Calculated properties

| crystal | symmetry | case | expt. | theory | remark | result |
|---|---|---|---|---|---|---|
| Ag2HgBi | F-43m | - | - | PBE+D3(BJ) | - | volume per atom 22 Å^3/atom |
| monoclinic HfPtS2Se2 | P2/m, #10 | - | - | HSE06 hybrid DFT | - | computed Eg 1.0 eV |
| tetragonal N2VZr | P4/mmm, #123 | - | - | r2SCAN meta-GGA | doubtful | spin polarization P close to the Fermi level 49.99 %; max. atomic spin moment ms 1.786 μ_B |
| monoclinic Cr2Cs3F7O2 | C2/c, #15 | - | - | r2SCAN meta-GGA | - | computed E_CBM − E_VBM over the mesh k-points only (may exceed the true Eg, taken as 0 if below 0.1 eV) 0.65 eV |
| SrCaPt3O8 | R3m | - | - | DFT (PBEsol) | - | electron effective mass m* 1.61 m₀ |
| W2MoGeSi5 | Cm | - | - | DFT (PBEsol) | doubtful: it includes the strain energy of another functional's geometry | enthalpy of formation -0.4 eV per atom |
| W2Mo2SeTe7 | Pm | -1.5% uniaxial strain along [010], other dimensions held | - | HSE06@PBE | - | computed direct gap Eg,dir 1.268 eV |
| fluorite-type titanium(II) hydride | - | +1.2% [111] uniaxial strain | - | SCAN | - | density of states N(E) averaged over approximately EF ± 0.2 eV 0.506 states/eV per atom; ⟨vF⟩ 1.948 10⁵ m/s; strain energy Es -0.638 meV atom⁻¹; uniaxial stress (tension positive) -1.280 GPa |
| orthorhombic AsIn7P6 | Imm2, #44 | - | - | PET-OMat-S (machine-learned potential) | without LO-TO splitting | highest optical phonon frequency at Γ 320 cm-1 |
| willemite-II trisilicon tetranitride | I-43d, #220 | under biaxial strain of +2% in the (001) plane | unstrained Si3N4 (amorphous): band gap 5.0 eV (approximate value) | PBE0@PBE | - | computed Eg 6.0 eV |
| tetragonal Al2As3Ga | I-4m2, #119 | - | - | DFT (PBE) | - | computed direct gap Eg,dir 1.101 eV |
| chalcopyrite copper gallium ditelluride | I-42d, #122 | under biaxial strain of +0.8% in the (001) plane | - | PW91 | - | volume per atom 29 Å^3/atom |
| 2H delafossite copper aluminum dioxide | - | under biaxial strain of -1.2% in the (0001) plane | - | DFT (PBE) | - | computed Eg 2.0 eV |
| rhombohedral Co7Mo6 | R-3m, #166 | +1.6% biaxial strain parallel to (0001), zero out-of-plane strain | - | DFT (PBEsol) | - | average nearest-neighbor distance 2.468 angstrom; shortest Mo nearest-neighbour distance 2.496 angstrom; distance from molybdenum to the furthest atom in its first coordination sphere 3.027 angstrom |
| CGeTi2 MAX phase | P63/mmc, #194 | +1% [0001] uniaxial strain | - | r2SCAN meta-GGA | - | strain energy Es 1.046 meV atom⁻¹; uniaxial stress (tension positive) 2.639 GPa |
| hexagonal tungsten mononitride (WN) | P63/mmc, #194 | +3% biaxial strain parallel to (0001), zero out-of-plane strain | - | PET-OMat-S (machine-learned potential) | - | strain energy Es 48.55 meV atom⁻¹; mean biaxial stress (tension positive) 23.19 GPa |
| orthorhombic FeMnNi5Pd | Amm2, #38 | - | - | MACE-MPA-0 (machine-learned potential) | - | wavenumber of the lowest-lying optical phonon at the Brillouin zone centre (negative if imaginary) 131.9 cm-1 |
| monoclinic C2N4Ta5V | Cm, #8 | - | - | DFT (PBE) | - | enthalpy of formation -0.9 eV per atom |
| SSe3W2 | - | isolated sheet, uniaxial strain εyy = +1%, y in-plane and ⊥ shortest lattice vector | - | PET-OMat-S (machine-learned potential) | - | strain energy Es 1.055 meV atom⁻¹; 2D uniaxial stress σ (positive in tension) 1.081 N/m |
| monoclinic hafnium titanate (HfTiO4) | Pc, #7 | - | HfTiO4 (orthorhombic, Pbcn): optical gap 3.42 eV (film, annealed, indirect allowed transition, XPS Hf:Ti 0.38:0.62, optical absorption) | HSE06 hybrid DFT | - | computed Eg 4.8 eV |
| trigonal titanium(IV) oxide (TiO2) | P3221, #154 | under biaxial strain of +2.4% in the (11-20) plane | unstrained TiO2 (anatase, I41/amd): hole mass 0.8 m_e | DFT (PBEsol) | doubtful | hole eff. mass (directional harmonic avg.) 1.676 m₀ |
| hexagonal GaInO6Sc2 | P-6m2, #187 | - | - | DFT (PBEsol) | - | lattice constant a 3.407 angstrom; unit cell dimension c 11.84 angstrom; mass density 5.166 g/cm³; average nearest-neighbor distance 2.028 angstrom |
| orthorhombic GePd2Sn | Pmn21, #31 | -1% [100] uniaxial strain | - | DFT-LDA | - | computed Eg 0.0 eV |
| niobium(IV) sulfide (NbS2) | - | isolated sheet | - | DFT-LDA | - | work function φ 6.3 eV |